{"formula": "substrate-free Hf₀.₅Zr₀.₅O₂ film 3 cation layers thick, cut parallel to the (001) plane of the monoclinic P21/c crystal", "case": "layered order with Hf and Zr each on every other plane, no surface passivation", "xc": "r2SCAN+rVV10", "remark": "not checked against measurements; it may have no barrier to the lower form; only metastable", "mean d(M–O_2c) on the higher-E_vac face [Å]": 2.03, "mean QTAIM charge of O coordinated by 2 cations at the surface with the higher vacuum level [e]": -1.27, "mean d(M–O_3c) on the higher-E_vac face [Å]": 2.05, "mean QTAIM charge of O coordinated by 3 cations at the surface with the higher vacuum level [e]": -1.28, "mean d(M–O_4c) on the higher-E_vac face [Å]": 2.25, "mean QTAIM charge of O coordinated by 4 cations at the surface with the higher vacuum level [e]": -1.37}
{"formula": "bare (1̄11)-oriented monoclinic HfO₂ surface", "case": "ordered monolayer of the carboxylic acid C11H5F17O2 (R-COOH → RCOO* + H*, R = 1H,1H,2H,2H-perfluorodecyl, H* on a surface anion), 2.29 × 10¹⁴ molecules/cm², 1 per cell", "xc": "rev-vdW-DF2", "remark": "this kind of calculation missed its lab check; such changes were mostly too negative", "work function change upon coating (vacuum level shift, no band bending) [eV]": -1.52}
{"formula": "fluorine–arsenic neutral-atom pair in isolation", "case": "lowest-energy electronic solution found, vs. two non-interacting atoms", "xc": "scalar-relativistic ωB97M-V", "remark": "not checked against measurements", "interatomic potential at 0.15 Å [eV]": 9934.1, "interatomic potential at 0.2 Å [eV]": 5702.3, "interatomic potential at 0.25 Å [eV]": 3656.7, "interatomic potential at 0.3 Å [eV]": 2420.1, "interatomic potential at 0.35 Å [eV]": 1637.2, "interatomic potential at 0.4 Å [eV]": 1140.9}
{"formula": "gas-phase reaction TiEt(OMe)3 → Ti(OMe)3 + Et", "xc": "a collision-limit estimate on ωB97M(2)//PBE0-D3(BJ)", "remark": "not checked against measurements", "log₁₀ of the upper-bound high-pressure-limit rate coefficient in s⁻¹ at 200 °C": -3.6, "log₁₀ of the upper-bound high-pressure-limit rate coefficient in s⁻¹ at 300 °C": 0.7, "log₁₀ of the upper-bound high-pressure-limit rate coefficient in s⁻¹ at 400 °C": 3.8}
{"formula": "the gas-phase dissociation CrOCl → CrO + Cl", "xc": "PBE0-D3(BJ)//ωB97X-D3(BJ)", "remark": "not checked against measurements", "dissociation energy at 0 K [eV]": 4.25}
{"formula": "rutile-phase TiO₂ containing 1 Ca in place of Ti and 2 F in place of O per 8 formula units", "case": "most stable arrangement identified, P1 cell fully relaxed at 0 GPa", "xc": "HSE06 on r2SCAN+rVV10 geometries", "remark": "not checked against measurements", "computed VBM–CBM gap [eV]": 3.79}
{"formula": "CaCo₂Si₂", "sg": "I4/mmm, no. 139", "case": "at the r2SCAN equilibrium geometry", "xc": "LAK + Boltzmann transport with a constant mean free path", "remark": "the same calculation in r2SCAN missed its lab check", "295 K Hall concentration (unsigned, from the mean Hall coefficient) [×10²² cm⁻³]": 12.2, "μ_H/λ at 295 K (mean free path λ in nm) [cm² V⁻¹ s⁻¹]": 0.313}
{"formula": "hydrogen interstitial (H_i) in amorphous Ga-Zn oxide with Ga:Zn = 5:1", "case": "q = -1, H–Zn = 1.62 Å, H–Ga = 1.76 Å, nearest O at 2.25 Å from H", "xc": "r2SCAN", "remark": "a learned potential made the glass; this method's wavenumbers just missed their lab check", "highest-frequency H vibrational mode (harmonic) [1/cm]": 1810, "net charge on H by Bader partitioning [e]": -0.48}
{"formula": "amorphous mixed oxide of indium, gallium and zinc in the atomic proportions 1:3:6", "case": "Zn atom (bonded to 4 O; 3.79 Å from the defect) at an O vacancy (charge 0; the missing O was bonded to 1 Ga and 2 Zn; nearest metals Ga at 1.5 Å, Zn at 1.6 Å, Zn at 2.6 Å, Ga at 2.9 Å and Zn at 3.7 Å)", "xc": "r2SCAN", "remark": "such values missed their lab check; a learned potential made the glass; includes a lasting rearrangement of the glass; the sign means little, as η is near 1", "⁶⁷Zn quadrupole coupling constant (C_Q) [MHz]": 38.8, "asymmetry parameter η of the electric field gradient tensor": 0.94}
{"formula": "ZrF₄(100) in the β phase", "case": "ligand transfer F* + SiCl2(CH3)2 → Cl* + SiFCl(CH3)2, which hands Cl to a top Zr atom (originally bonded to 6 F), periodic surface cell, 1.54 nm² in area", "xc": "HSE06-D3(BJ)//r2SCAN+rVV10", "remark": "not checked against measurements", "adsorption energy E_ads prior to reaction, with negative values for exothermic adsorption [eV]": -0.85, "ΔE_rxn (separated reactants → separated products) [eV]": -0.20, "reaction energy before product desorption, relative to the separated reactants [eV]": -0.86, "energy to desorb the gaseous product [eV]": 0.67}
{"formula": "cleavage of hydrogen from surface-bound TaH₂, with TaH and H both staying adsorbed, on TaSi₂(101̄2) terminated by silicon", "xc": "harmonic transition-state theory on optB88-vdW//rev-vdW-DF2", "remark": "the same calculation in rev-vdW-DF2 missed its lab check on barriers; the surface itself rearranges", "log10(k_f/s⁻¹) at 200 °C": 7.6, "log10(k_f/s⁻¹) at 300 °C": 8.6, "log10(k_f/s⁻¹) at 400 °C": 9.4, "log10 of the reverse rate coefficient in s⁻¹ per surface site at 300 °C, for unit coverages of the reacting species": 10.6}
{"formula": "a-SiO₂/a-InGaZnO₄ interface with a nearby oxygen vacancy", "case": "4.3 Å from interface 2 in a-InGaZnO₄, coordinated by 4 Zn", "xc": "TASK", "remark": "one site in one model; the glass itself may hold the carrier; a nearby site is lower; a lower state of another sort isn't counted; includes a wider rearrangement of the stack; not converged with the cell's size; a lower structure may be missing; the same calculation in HSE06 missed its lab check", "thermodynamic transition level ε(+2/0) relative to the valence band maximum of amorphous InGaZnO₄ [eV]": 1.83}
{"formula": "gallium(III) arsenide (GaAs)", "case": "W atom occupying a Ga lattice site (WGa), charge state +1, 2 unpaired electrons, free-carrier scattering neglected, defect concentration 1 × 10²⁰ cm⁻³, T = 300 K, RTA", "xc": "HSE06 (partly with r2SCAN force constants) + T-matrix and Boltzmann transport", "remark": "the same calculation in r2SCAN missed its lab check on dopants that give free carriers; the defect's scattering is probably a little low; leaves out scattering by the defect's spin or reorientation", "upper cutoff frequency for 50% of the cumulative phonon thermal conductivity [THz]": 1.5, "phonon mean free path at 50% cumulative thermal conductivity [nm]": 180}
{"formula": "P-3m1 Pt2Al3(01-12) with a flat, clean surface", "case": "surface cell area 151 Å²", "xc": "LAK + Boltzmann transport", "remark": "the same calculation in r2SCAN missed its lab check on pure metals", "1 − p, with p the Fuchs specularity parameter (0 for specular reflection)": 0.524, "excess resistivity × film thickness per surface, thick-film limit, mean over current directions [μΩ cm nm]": 15.28, "excess resistivity × film thickness per surface, thick-film limit, for current flow along [21̄1̄0] [μΩ cm nm]": 2.64, "excess resistivity × film thickness per surface, thick-film limit, for current flow along [011̄1̄] [μΩ cm nm]": 28.04, "surface diffuseness 1 − p of the unrelaxed structure (0 = fully specular)": 0.512, "excess resistivity × film thickness per surface, thick-film limit, assuming completely diffuse surface scattering [μΩ cm nm]": 29.14}
{"formula": "amorphous Si₃N₄ with 4.3 NH₂ and 4.3 NH per 100 Å² of surface", "case": "reaction N-H* + Mo(NMe2)4 → N-Mo(NMe2)3* + HNMe2 (Mo(NMe2)4 = tetrakis(dimethylamido)molybdenum), 1.16 nm² periodic slab, gas held at 10 Pa", "xc": "transition-state theory on HSE06-D3(BJ)//r2SCAN+rVV10", "remark": "r2SCAN+rVV10 missed its lab check on sticking probabilities; its edge-sharing tetrahedra may be unusually reactive; one patch of a glass that a learned potential made; the adsorbed and transition states count from slightly different forms of the surface; the slab has a lower form", "Arrhenius activation energy E_a with the adsorbed state as initial state, T = 250 °C [eV]": 0.71, "log10 of the first-order rate constant for reaction of the adsorbed species, in s⁻¹, at 250 °C": 5.1}
{"formula": "vacant O site near the junction of SiO₂ with the (110) surface of Si", "case": "3.5 Å from interface 1 in a-SiO₂, coordinated by 2 Si", "xc": "r2SCAN", "remark": "one site in one model; one charge is only metastable; the same calculation in HSE06 missed its lab check", "defect level (+1/0) above E_V of silicon [eV]": -1.92}
{"formula": "F on O's site in amorphous InGaZnO4 of low density (5.24 g/cm³)", "case": "at an O site originally bonded to Ga at 1.81 Å, Ga at 1.86 Å, Zn at 2.00 Å", "xc": "HISS", "remark": "a learned potential made the glass; not checked against measurements; one site in one model", "reaction energy for filling the oxygen vacancy with ½F₂ (charge state 0 → +1, Fermi level at the CBM, negative if favorable) [eV]": -4.49, "reaction energy for filling the oxygen vacancy with ½F₂ (charge state +2 → +1, Fermi level at the CBM, negative if favorable) [eV]": -6.21}
{"formula": "oxygen vacancy (V_O) in amorphous indium gallium zinc oxide with In:Ga:Zn = 2:3:1", "case": "174-atom model no. 8", "xc": "r2SCAN + transition-state theory", "remark": "a learned potential made the glass; not checked against measurements; corrected for the glass's own relaxation", "log D (base 10, D in cm²/s) at 100 °C with E_F pinned at the CBM and trapping in the 0 charge state": -17.7, "log D (base 10, D in cm²/s) at 200 °C with E_F pinned at the CBM and trapping in the 0 charge state": -14.4, "log D (base 10, D in cm²/s) at 300 °C with E_F pinned at the CBM and trapping in the 0 charge state": -12.3, "log D (base 10, D in cm²/s) at 400 °C with E_F pinned at the CBM and trapping in the 0 charge state": -10.8}
{"formula": "gas-phase DEA reaction POI + e⁻ → PI + O⁻", "xc": "B2GP-PLYP-D3(BJ)//ωB97X-D3(BJ)", "remark": "not checked against measurements", "thermochemical onset at 0 K [eV]": 4.83}
{"formula": "Ti₂AlN", "sg": "P6₃/mmc, no. 194", "case": "Co diffusion by exchange with a vacancy, replacing aluminum, with an aluminum-site vacancy as its partner", "xc": "optB86b-vdW on r2SCAN geometries", "Co magnetic moment in the lowest-energy configuration [μB]": 0.85}
{"formula": "hydrogen-free a-SiOC containing 9 at.% carbon (Si₄₂C₁₀O₆₄ cell)", "case": "one NH3 molecule, min.-energy site, 1 cell, d(center–nearest atom) = 2.19 Å in pristine glass, min. contact d(N···Si) = 1.98 Å", "xc": "PBE0-D3(BJ) on r2SCAN+rVV10 geometries", "remark": "not checked against measurements; the glass is a bond-switching model; for the intact gas, which may also react with the glass", "binding energy of the dissolved species in the host (free gas as zero, negative if bound) [eV]": -0.88}
{"formula": "beta-SiC", "case": "Er on C's site, charge +3, Er relaxed off the site, like an interstitial beside a vacancy, no free-carrier scattering, 1e20 defects/cm³", "xc": "r2SCAN + T-matrix and Boltzmann transport", "remark": "this method missed its lab check on dopants that give free carriers; may not be converged in the phonon mesh", "LTC at room temperature with the defect modelled solely by its mass difference ΔM [W/(m K)]": 173}
{"formula": "an extra Ru atom in amorphous Si4O5N2", "case": "charge +3, Fermi level at mid-gap, mean over cells' lowest sites", "xc": "HSE06 on r2SCAN geometries", "remark": "not checked against measurements; a learned potential made the glass", "solution energy with a gas-phase Ru atom as reference [eV]": 2.44}
{"formula": "ordered Sc₀.₁₂₅Al₀.₈₇₅N", "sg": "Cm, no. 8", "case": "P atom occupying an Al lattice site (PAl), ordered-alloy cell, site 2a, N coordination number 4, mean interatomic distance to these N atoms 1.91 Å", "xc": "r2SCAN with HSE06 band edges", "remark": "a charge may not be stable; the host's gap may be too narrow", "(0/−) thermodynamic transition level above the valence band edge [eV]": 4.34, "(0/−) thermodynamic transition level below the conduction band edge [eV]": 1.00, "(−/2−) thermodynamic transition level above the valence band edge [eV]": 4.54, "(−/2−) thermodynamic transition level below the conduction band edge [eV]": 0.81}
{"formula": "oxygen vacancy (V_O) in amorphous indium gallium zinc oxide with In:Ga:Zn = 5:1:3", "case": "168-atom model no. 6", "xc": "r2SCAN", "remark": "a learned potential made the glass; not checked against measurements; the RPA puts such levels lower in energy", "thermodynamic (+2/0) level measured downwards from the conduction band minimum, with the site optimized separately for each charge state [eV]": -0.69}
{"formula": "otherwise Cl-covered Ge(001)-2×1", "case": "reaction SiH2Cl2(g) → SiH2Cl* + Cl* (dissociative adsorption) at the two atoms of one dimer (bare Ge and bare Ge), 2.56 nm² cell", "xc": "r2SCAN+rVV10", "remark": "this method missed its lab check on barriers", "activation barrier relative to the adsorbed state [eV]": 0.61, "E_TS relative to separated reactants [eV]": -0.11, "activation energy of the reverse reaction [eV]": 1.32, "overall activation energy, largest rise from any state to a later one [eV]": 0.61}
{"formula": "gas-phase ligand exchange SiH3N(CH3)2 + Al(C2H5)3 → SiH3CH2CH3 + Al(N(CH3)2)(C2H5)2", "xc": "PBE0-D3(BJ)//ωB97X-D3(BJ)", "remark": "not checked against measurements", "enthalpy of activation at 298 K (singlet pathway, from separated reactants) [kJ/mol]": -6.8}
{"formula": "fluorinated β-Ga2O3(010), with 11.6 F per nm²", "case": "ligand transfer F* + Sn(acac)2 → acac* + SnF(acac), which hands acac to a top Ga atom (originally bonded to 3 F and 2 O), 1.37 nm² cell", "xc": "r2SCAN+rVV10", "remark": "the surface is metastable, as it has a lower form", "d(O–Ga) of the new bond in the product [Å]": 1.87}
{"formula": "titanium arsenide (TiAs)", "sg": "P6₃/mmc, no. 194", "case": "at the r2SCAN equilibrium geometry", "xc": "LAK", "Fermi velocity averaged over the Fermi surface [×10⁵ m/s]": 3.40}
{"formula": "electron-induced dipolar dissociation of gaseous MoF₂Cl into F⁻ and MoFCl⁺", "xc": "r2SCAN-D4//ωB97X-D3(BJ)", "remark": "not checked against measurements", "thermochemical onset at 0 K [eV]": 10.74}
{"formula": "gaseous Ge(OMe)3⁻", "case": "singlet, anion of: trimethoxogermanium", "xc": "ωB97X-D3(BJ)", "energy of zero-point vibrations [eV]": 3.373}
{"formula": "surface-bound CH₃O on the mixed Ni/Si-terminated (111) plane of NiSi", "case": "slab area 1.16 × 10⁻¹⁴ cm² per cell", "xc": "optB88-vdW//rev-vdW-DF2", "remark": "not checked against measurements; may be far too high, as forms that rebuild the surface were set aside", "mean energy of formation per adspecies at a surface density of 10.4 nm⁻², relative to CH₄(g), H₂O(g) and H₂(g) [eV]": 0.31}